Computed values

gaseous GaF2(OH)⁻, doublet, anion of: difluoro(hydroxo)gallium; ωB97X-D3(BJ); shortest central atom–ligand distance d(Ga–F) 1.831 angstrom; largest Ga–F separation between centre and ligand 1.844 angstrom; Ga-O internuclear distance 1.864 angstrom; angle F-Ga-F 107 deg; smallest ∠(F–Ga–O) 104 deg; largest ∠F–Ga–O 110 deg
gaseous GaF3(PMe3)⁺, doublet, in loosely held pieces, cation of: trifluoro(trimethylphosphine)gallium; ωB97X-D3(BJ); shortest Ga–F distance 1.707 angstrom; Ga-P internuclear distance 3.613 angstrom